According to PBEsol on HSE06 geometries, Fe on Ga's site next to Zn on Ga's site in wurtzite GaN in P63mc (charge -1, spin 5/2, about Cs symmetry, nucleus: Fe with 4 N at 1.92 to 1.98 Å, part of the defect and with the most spin) has a spin density integrated over the atom's Voronoi cell of 3.811 electrons.

According to r²SCAN on HSE06 geometries, the Te-Bi pair (TeSi–BiSi) in c-Si (charge 0, spin 1/2, about C3v symmetry, nucleus: Si with 4 Si at 2.35 to 2.36 Å, 5.72 Å from the atom with the most spin, mean of 6 alike) (remark: probably depends on the cell's size) has a spin density integrated over the atom's Voronoi cell of 0.007 electrons.

According to DD-PBE0 on HSE06 geometries, the W-La pair (WHf–LaHf) in monoclinic HfO2 (charge -2, spin 3/2, about C1 symmetry, nucleus: Hf with 7 O at 2.01 to 2.25 Å, 3.87 Å from the atom with the most spin) has a spin density integrated over the atom's Voronoi cell of 0.028 electrons.

At the HSE level, Cr on Ga's site in zinc-blende GaP in F-43m (charge -2, spin 5/2, about Td symmetry, nucleus: Ga with 4 P at 2.35 to 2.36 Å, 7.72 Å from the atom with the most spin, mean of 12 alike) shows a spin density integrated over the atom's Voronoi cell of 0.003 electrons and a p-projected spin magnetization within the atom's PAW sphere of 0.001 electrons.

According to HSE, the F-Al pair (FC–AlSi) in 4H-SiC (4H polytype, charge +1, spin 1/2, on the hexagonal site of Si and the quasi-cubic site of C, about Cs symmetry, nucleus: F with 1 Si at 1.77 Å and 1 Al at 1.95 Å, part of the defect, 2.48 Å from the atom with the most spin) (remark: this charge is never the stable one) has a spin density integrated over the atom's Voronoi cell of 0.123 electrons, a l = 0 projected spin population in the atom's PAW sphere of 0.016 electrons and a p-projected spin magnetization within the atom's PAW sphere of 0.022 electrons.

According to DD-PBE0 on HSE06 geometries, Si on N's site next to Si on N's site in β-Si3N4 in P63/m (charge -1, spin 1/2, on the N site with 3 Si at a mean 1.73 Å and the N site with 3 Si at a mean 1.73 Å, about C1 symmetry, nucleus: Si with 4 N at 1.73 to 1.74 Å, 5.29 Å from the atom with the most spin) (remark: this charge is never the stable one) has a spin density integrated over the atom's Voronoi cell of 0.011 electrons.

According to HSE, In on Sn's site next to In on Sn's site in rutile SnO2 in P42/mnm (charge +1, spin 3/2, about C1 symmetry, nucleus: Sn with 6 O at 2.01 to 2.17 Å, 3.79 Å from the atom with the most spin) (remark: a lower, rearranged state exists; a state with opposed spins is lower; the ground state is unsure) has a spin density integrated over the atom's Voronoi cell of -0.006 electrons, a l = 0 projected spin population in the atom's PAW sphere of -0.003 electrons, a p-projected spin magnetization within the atom's PAW sphere of -0.006 electrons, a Nd↑ − Nd↓ in the atom's PAW sphere of -0.003 electrons and an atomic f spin population ρf (PAW sphere) of 0.001 electrons.

According to DD-PBE0 on HSE06 geometries, Si on Ge's site next to interstitial H in diamond-cubic Ge in Fd-3m (at the measured lattice, charge 0, spin 1/2, about C3v symmetry, nucleus: Ge with 4 Ge at 2.44 to 2.45 Å, 8.41 Å from the atom with the most spin, mean of 3 alike) (remark: this charge is never the stable one; probably depends on the cell's size) has a spin density integrated over the atom's Voronoi cell of 0.009 electrons.

At the r²SCAN on HSE06 geometries level, the C-Si pair (C(i)–Si(C)) in C in Fd-3m, No. 227 (charge +1, spin 1/2, about Cs symmetry, nucleus: C with 3 C at 1.52 to 1.53 Å and 1 Si at 1.76 Å, 4.04 Å from the atom with the most spin) shows a spin density integrated over the atom's Voronoi cell of 0.022 electrons.

At the DD-PBE0 on HSE06 geometries level, the O-Ge pair (O(i)–Ge(La)) in hexagonal La2O3 (charge +2, spin 1/2, about C1 symmetry, nucleus: La with 7 O at 2.34 to 2.81 Å, 4.78 Å from the atom with the most spin) shows a spin density integrated over the atom's Voronoi cell of 0.001 electrons.

At the DD-PBE0 on HSE06 geometries level, a substitutional S impurity at the O site (SO) in baddeleyite (ZrO2) (charge -1, spin 1/2, on the O site with 3 Zr at a mean 2.09 Å, about C1 symmetry, nucleus: Zr with 6 O at 2.15 to 2.29 Å and 1 S at 2.42 Å, with the most spin) shows a spin density integrated over the atom's Voronoi cell of 0.359 electrons.

According to DD-PBE0 on HSE06 geometries, the La-F pair (LaZr–FO) in HfZrO4 in Pc, No. 7 (polar orthorhombic phase, Hf and Zr in alternate (001) planes, charge -1, spin 1/2, on the O site with 1 Hf and 2 Zr at a mean 2.11 Å, about C1 symmetry, nucleus: La with 7 O at 2.21 to 2.91 Å and 1 F at 2.45 Å, part of the defect, 4.02 Å from the atom with the most spin) (remark: this charge is never the stable one) has a spin density integrated over the atom's Voronoi cell of 0.001 electrons.